Simulation summary

Hf$_{0.5}$Zr$_{0.5}$O$_{2}$ (orthorhombic, (100) orientation) on SiO$_{2}$ (amorphous), Si atom (bonded to 3 O at 1.63 Å and 1 Si at 2.39 Å; 1.4 Å from the defect's centre; 3.3 Å into the amorphous SiO2 from the interface) at an O vacancy (charge 0; 3.0 Å into the amorphous SiO2 from the interface) in a stack by HSE06 (remark: one small model of the interface; the alloy is an ordered stand-in) -> q_Si (IAO, ground state) 1.34 e
WSi$_{2}$(110)/w-Al$_{0.86}$B$_{0.14}$N(0001)/WSi$_{2}$(110) heterostructure under short-circuit boundary conditions, 8 cation planes thick, ordered alloy with zigzag chains of the rarer cation, tetragonal WSi2 strained to fit the film, single domain by TASK on r2SCAN+rVV10 geometries (remark: not checked against measurements; an interface reacted) -> out-of-plane electric field in the film (negative when opposite to the polarization) -3.3 MV/cm
amorphous In-Zn-O with In:Zn = 1:2, Zn atom (bonded to 4 O; 3.73 Å from the defect) at an O vacancy (charge +2; the missing O was bonded to 2 In and 2 Zn; nearest metals Zn at 2.2 Å, In at 2.5 Å, Zn at 2.6 Å, In at 2.6 Å and Zn at 3.3 Å) by LAK on r2SCAN geometries (remark: such values missed their lab check; a learned potential made the glass) -> C_Q(⁶⁷Zn) 12.4 MHz
antiferrodistortive SrTiO$_{3}$, Mo on the Ti site, charge 0, spin 1, about C4h symmetry, nucleus: Ti with 6 O at 1.93 to 2.00 Å, 3.93 Å from the atom with the most spin, mean of 4 alike by HSE06 (remark: some of the distortion may be the host's own) -> spin density integrated over the atom's Voronoi cell 0.030 electrons, integrated d spin density inside the atomic PAW sphere 0.030 electrons
Si(100)-(2×1):H,OH with one of each on every dimer and all OH along the same edge of the row, C atom (in a molecule with no bond to the surface; bonded to H and 2 N; C-N 1.32 to 1.34 Å) of intact adsorbed 1,2,4-triazole, θ = 0.85 nm⁻² by r2SCAN+rVV10 (remark: the surface is metastable, as it has a lower form) -> C–H bond length 1.08 Å, height above the topmost non-hydrogen atom of the adsorbate-free surface 2.2 Å
α-quartz GeO$_{2}$ (space group P3$_{1}$21, No. 152), Y on the Ge site, total magnetic moment 1 μB for q = 0 and 0 μB for q = -1 by DD-r2SCAN (remark: the same atoms are lower as another defect) -> mass-weighted displacement ΔQ between charge states 0 and -1 9.02 amu^½ Å, largest single-atom relaxation between charge states 0 and -1 0.80 Å
MgAl$_{2}$O$_{4}$ spinel, Bi on the Al site by r2SCAN -> Bi local moment for q = +1 (PAW sphere) 0.16 μB, Bi local moment for q = -1 (PAW sphere) 0.41 μB, Bi local moment for q = -3 (PAW sphere) 0.34 μB
monoclinic HfO$_{2}$, defect pair of Nb on the Hf site and Y on the Hf site, charge +1, spin 1/2, about C1 symmetry, nucleus: Hf with 7 O at 2.03 to 2.29 Å, 2.14 Å from the atom with the most spin by DD-PBE0 on HSE06 geometries (remark: the isotropic part lacks core polarization) -> isotropic hyperfine coupling constant of ¹⁷⁷Hf -17.4 MHz, ¹⁷⁷Hf anisotropic hyperfine parameter b (A∥ = a + 2b) -0.77 MHz
single K atom on free-standing monolayer 1H-MoS$_{2}$ doped with O at both S sites of one column by RPBE on r2SCAN+rVV10 geometries (remark: the same calculation in r2SCAN+rVV10 missed its lab check) -> E$_{bind}$ at the most favourable binding site, free-atom reference, positive when bound 1.59 eV, penetration transition-state energy vs. free atom 8.16 eV, energy relative to an adatom on the pristine sheet at its deepest site -0.37 eV, transition-state energy for passing through the sheet, relative to an adatom on the pristine sheet 9.38 eV
Co(iPr-dad)2 adsorbed on Si-terminated CoSi2(111) precovered with 2.0 N(CH3)2 per nm², 1.49 nm² cell, iPr-dad: 1,4-diisopropyl-1,4-diazabutadiene by RPBE//rev-vdW-DF2 (remark: the same calculation in rev-vdW-DF2 missed its lab check on clean surfaces) -> ΔE$_{ads}$ (negative for stable adsorption) 1.04 eV, adsorption energy relative to that on the clean surface (positive = destabilized) 0.64 eV
the reaction Zr(CH3O)(CH3)* → Zr(CH3O)* + CH3* on Si-terminated ZrSi2(021) (axes c < a < b) by rev-vdW-DF2 (remark: this method missed its lab check) -> reaction barrier measured from the adsorbed reactant 0.25 eV
4H-SiC (space group P63mc), F on C's site next to Sc on Si's site, 4H polytype, charge -1, spin 1/2, on the hexagonal site of Si and the quasi-cubic site of C, about Cs symmetry, nucleus: C with 4 Si at 1.88 to 1.89 Å, 6.36 Å from the atom with the most spin, mean of 2 alike by DD-PBE0 on HSE06 geometries -> isotropic HFCC for ¹³C 13.2 MHz, b(¹³C) (where A∥ = a + 2b) 0.88 MHz, spin density integrated over the atom's Voronoi cell 0.011 electrons
clean Ta(110) single-crystal surface, ordered monolayer of the phosphonic acid C6H2F5O3P (R-PO(OH)2 → RPO3H* + ½ H2, R = pentafluorophenyl) by rev-vdW-DF2 (remark: not checked against measurements; a small difference, which magnifies errors) -> energy change per molecule added on taking the packing density from 3.26 to 3.72 per nm² (negative if energy is released) -1.2 eV, energy change per molecule added on taking the packing density from 3.72 to 4.35 per nm² (negative if energy is released) -3.2 eV
bare GaN(10$\bar{1}$0) surface, reaction Al(CH3)3(g) → Al(CH3)2* + CH3* (dissociative adsorption; Al(CH3)2 goes to the N atom and CH3 to the Ga atom) at two top atoms that face each other across a trough (bare Ga and bare N), in-plane supercell area 1.32 nm² by r2SCAN+rVV10 -> Bader charge of the reacting Ga atom at the transition state 1.59 e, Bader charge of the reacting N atom at the transition state -1.80 e, Bader charge of the reacting Al atom at the transition state 2.40 e, Bader charge of the reacting C atom at the transition state -0.73 e
gas-phase reaction CrBr2 → CrBr + Br by CCSD(T)//PBE0-D3(BJ) (remark: the program warned about an electronic state) -> bond dissociation enthalpy at 298 K 318.3 kJ/mol
uncovered (111) face of nickel, band of the symmetric Mo-O stretch of O bonded to Mo and Ni (one mode per cell) at the reacting site after the step MoO2Cl2 → MoO2Cl* + Cl*, 0.8 nm² per periodic cell by PBEsol (remark: such values missed their lab check in r2SCAN+rVV10; the product may have lower forms) -> harm. freq. 826 cm⁻¹
β-Ga2O3 (space group C2/m), Zn on Ga's site next to interstitial Li, charge 0, on the Ga site with 6 O at 1.94 to 2.07 Å by r2SCAN (remark: such values missed their lab check) -> initial-state O 1s core-level shift (CLS) in binding energy vs. pristine bulk, mean over 2 atoms 1.7 Å from the defect centre -0.29 eV, O 1s XPS binding energy shift from the pristine host (initial-state approximation, one atom 1.9 Å away from the defect center) -0.25 eV, O 1s XPS binding energy shift from the pristine host (initial-state approximation, one atom 2.6 Å away from the defect center) -0.47 eV, initial-state O 1s core-level shift (CLS) in binding energy vs. pristine bulk, mean over 2 atoms 2.7 Å from the defect centre -0.12 eV, O 1s XPS binding energy shift from the pristine host (initial-state approximation, one atom 2.9 Å away from the defect center) 0.27 eV, O 1s XPS binding energy shift from the pristine host (initial-state approximation, one atom 3.2 Å away from the defect center) 0.05 eV
bare rutile SnO2(110), ordered monolayer of the phosphonic acid C12H11O3P (R-PO(OH)2 → RPO3H* + H*, R = biphenyl-4-yl, H* on a surface anion), 4.66 molecules per nm², 2 per cell by rev-vdW-DF2 (remark: sensitive to the slab's thickness; not every molecule is bonded to the surface; protons moved, so the layer isn't quite the equation's product) -> mean number of surface anchoring bonds 1 per molecule, average O–Sn bond length (molecule–surface) 2.15 Å
single Mn atom adsorbed at a close-packed step of Ag(100) by transition-state theory on RPBE with r2SCAN+rVV10's prefactor (remark: the same calculation in r2SCAN+rVV10 missed its lab check on barriers) -> on-terrace surface-diffusion hopping rate per path at 25 °C 80000 s⁻¹, on-terrace surface-diffusion hopping rate per path at 100 °C 2.7e+06 s⁻¹, on-terrace surface-diffusion hopping rate per path at 250 °C 1.5e+08 s⁻¹, on-terrace surface-diffusion hopping rate per path at 400 °C 1.4e+09 s⁻¹
clean Al(110) surface after addition of 1.1 O/nm², recoil ejection of Al from the surface, surface-normal outward recoil, E$_{r}$ = 5.551 eV, Al with 6 Al-Al / 1 Al-O bonds to the surface, 0.43 Å below the topmost atom, lateral cell 0.90 nm², 0 K, one trajectory by r2SCAN molecular dynamics -> attractive force drawing Al back to the surface after 8.53 fs 0.92 eV/Å, attractive force drawing Al back to the surface after 17.57 fs 0.92 eV/Å, attractive force drawing Al back to the surface after 25.48 fs 1.27 eV/Å, attractive force drawing Al back to the surface after 35.68 fs 1.64 eV/Å, attractive force drawing Al back to the surface after 47.13 fs 1.70 eV/Å, attractive force drawing Al back to the surface after 58.12 fs 1.47 eV/Å
amorphous In-Ga-Zn-O (In:Ga:Zn = 3:2:1), In atom (bonded to 6 O; 3.54 Å from the defect) at interstitial H (charge -1; as a hydroxyl; nearest metals Ga at 2.3 Å, Ga at 2.5 Å, In at 2.6 Å, In at 3.1 Å and In at 3.2 Å) by LAK on r2SCAN geometries (remark: such values missed their lab check, which had only other elements; a learned potential made the glass; metals trap two of the electrons, and in HSE06 such forms are almost never as stable as charge +1; includes a lasting rearrangement of the glass) -> ¹¹⁵In NQCC (C_Q) -193 MHz
amorphous Ga-Zn-O with Ga:Zn = 5:1, O atom (bonded to 3 Ga; 3.76 Å from the defect) at interstitial H (charge +1; as a hydroxyl; nearest metals Ga at 2.4 Å, Ga at 2.4 Å, Ga at 2.8 Å, Zn at 2.9 Å and Ga at 3.0 Å) by LAK on r2SCAN geometries (remark: such values missed their lab check; a learned potential made the glass) -> ¹⁷O quadrupole coupling constant (C_Q) 4.94 MHz
orthorhombic antipolar ZrO$_{2}$ (space group No. 61, Pbca) containing cerium on 6.25% of its cation sites, +3% biaxial strain relative to the polar phase's (001) plane, lowest-energy orientation for this phase, one Zr$_{30}$Ce$_{2}$O$_{64}$ SQS cell by r2SCAN+rVV10 -> V per cation 35.20 Å3, in-plane film stress, averaged over the two in-plane directions (tensile > 0) 10.6 GPa
amorphous In-Zn-O with In:Zn = 2:1, O atom (bonded to 2 In and 1 Zn; to 3 In and 1 Zn without the defect; 3.93 Å from the defect) at interstitial H (charge -1; as a hydroxyl; nearest metals In at 2.4 Å, In at 2.6 Å, Zn at 2.7 Å, Zn at 2.7 Å and In at 2.8 Å) by HSE06 on r2SCAN geometries (remark: such values missed their lab check; a learned potential made the glass; it may ionize in a larger cell; metals trap two of the electrons, and in HSE06 such forms are almost never as stable as charge +1; the sign means little, as η is near 1) -> ¹⁷O quadrupole coupling constant (C_Q) 1.27 MHz
wurtzite ZnO, Co on the Zn site, 1 × 10^20 defects per cm^3, each with charge +1 and 4 unpaired electrons, no scattering by free carriers, mean over crystal directions by HSE06 (partly with r2SCAN force constants) + T-matrix and Boltzmann transport (remark: the same calculation in r2SCAN missed its lab check on dopants that give free carriers; the defect's scattering is probably a little low; leaves out scattering by the defect's spin or reorientation; the change in the bonds probably reaches beyond the atoms calculated) -> relative decrease in lattice thermal conductivity κ$_{L}$ at 300 K 9.2 %, increase in thermal resistivity at 300 K 1.9 m K/kW
Y-doped BaTiO$_{3}$ perovskite with 1 Y on Ti sites and 1 interstitial hydrogen per 8 f.u., lowest-energy configuration found, zero stress, space group P1, pseudocubic axes a ≤ b ≤ c, single-domain response at 0 K and constant strain by r2SCAN+rVV10 with PBEsol's Born charges and ε∞ (remark: this method missed its lab check; the cell is polar, so this may be a frozen ferroelectric's response) -> static relative permittivity ε$_{r}$ (lowest principal value) 22.0, intermediate principal static dielectric constant 32.4, static dielectric constant κ along the highest-permittivity principal axis 44.9
gas-phase electron-impact dissociative ionization MoF$_{5}$(NiPr$_{2}$) + e⁻ → F⁺ + MoF$_{4}$(NiPr$_{2}$) + 2e⁻ by B2GP-PLYP-D3(BJ)//ωB97X-D3(BJ) (remark: not checked against measurements) -> thermochemical threshold at 0 K 20.83 eV
rutile (TiO$_{2}$), Y on the Ti site, q = 0, S = 1/2, approximately C1 symmetry by HSE06 -> combined contribution of all oxygen atoms to the net spin magnetisation 1.07 electrons, combined contribution of all titanium atoms to the net spin magnetisation -0.07 electrons, combined contribution of all yttrium atoms to the net spin magnetisation 0.00 electrons
hexagonal La2O3 (space group P-3m1), Cu on La's site, charge -1, spin 1/2, about Cs symmetry, nucleus: La with 7 O at 2.35 to 2.77 Å, 3.31 Å from the atom with the most spin, mean of 2 alike by r2SCAN on HSE06 geometries (remark: hardly checked against measurements for such a metal; the isotropic part lacks core polarization) -> isotropic HFCC for lanthanum-139 -5.72 MHz, lanthanum-139 axial hyperfine parameter b (with A∥ = a + 2b) 1.02 MHz
α-cristobalite SiO2(101) with 4.9 single silanols per nm², band of the antisymmetric C-H stretch of CH3 bonded to Si (6 modes per cell) at the reacting site before the step O-SiMe3* + Si2Cl6 → O-Si(SiCl3)Cl2* + SiMe3Cl (earlier: SiMe3(NMe2) binds at O-H and loses NMe2 as HNMe2; SiCl3 = trichlorosilyl), 1.6 nm² cell by r2SCAN+rVV10 (remark: such values missed their lab check in r2SCAN+rVV10) -> harmonic vibrational frequency (intensity-weighted average) 3094 cm⁻¹, band position with Morse anharmonic correction 2968 cm⁻¹, harmonic vibrational frequency upon H-to-D isotopic substitution 2288 cm⁻¹
Si–N bond rupture upon H$_{3}$PO$_{4}$ attack on the silicon nitride model compound Si(OH)$_{3}$-NHSiH$_{3}$ in aqueous media, 4 added explicit waters, c(etchant) = 1 mol/L, along the associative path by B3LYP-D4/C-PCM (remark: this method missed its lab check; ωB97M-V's Si-N barriers are far below those from measured etch rates) -> ΔG at 25 °C from the lower to the upper of the two points defining the ωB97M-V barrier 36.3 kJ/mol
α-Al$_{2}$O$_{3}$ (space group R$\bar{3}$c, No. 167), defect pair of Zn on the Al site and Zr on the Al site, charge -1, spin 1/2, about C1 symmetry, nucleus: Zr with 6 O at 1.96 to 2.23 Å, part of the defect and with the most spin by DD-PBE0 on HSE06 geometries -> spin density integrated over the atom's Voronoi cell 0.709 electrons